Computed values

HfFe [Pm-3m] / r2SCAN with spin–orbit coupling / magnetic anisotropy energy density 1.29 MJ/m³ / anisotropy energy E$_{ani}$ 0.25 meV per magnetic atom
CoMn$_3$ [#71] / r2SCAN with spin–orbit coupling / magnetic anisotropy energy density 0.75 MJ/m³ / anisotropy energy E$_{ani}$ 0.060 meV per magnetic atom
V2Mn3Ga [Cmmm] / r2SCAN with spin–orbit coupling / magnetic anisotropy energy density 0.013 MJ/m³ / anisotropy energy E$_{ani}$ 0.0013 meV per magnetic atom
Pt$_4$Pd$_3$Fe [#12] / r2SCAN with spin–orbit coupling / magnetic anisotropy energy density 2.47 MJ/m³ / anisotropy energy E$_{ani}$ 1.8 meV per magnetic atom / μ₀H_K 11 T / magnetic hardness parameter √(K/(μ₀M_s²)) 3.01 / theoretical (BH)_max 68 kJ/m³
AlCo$_6$Ge [#123] / r2SCAN with spin–orbit coupling / magnetic anisotropy energy density 0.051 MJ/m³ / anisotropy energy E$_{ani}$ 0.0048 meV per magnetic atom / μ₀H_K 0.11 T / magnetic hardness parameter √(K/(μ₀M_s²)) 0.21 / theoretical (BH)_max 93 kJ/m³
Ni$_{15}$MnSb$_4$ [#123] / r2SCAN with spin–orbit coupling / magnetic anisotropy energy density 0.30 MJ/m³ / anisotropy energy E$_{ani}$ 0.23 meV per magnetic atom / μ₀H_K 2.4 T / magnetic hardness parameter √(K/(μ₀M_s²)) 1.91 / theoretical (BH)_max 21 kJ/m³
NiPt3Cu2 [P4/mmm] / r2SCAN with spin–orbit coupling / magnetic anisotropy energy density -4.69 MJ/m³ / anisotropy energy E$_{ani}$ -2.3 meV per magnetic atom
CoSr$_2$N [#123] / r2SCAN with spin–orbit coupling / magnetic anisotropy energy density 0.12 MJ/m³ / anisotropy energy E$_{ani}$ 0.074 meV per magnetic atom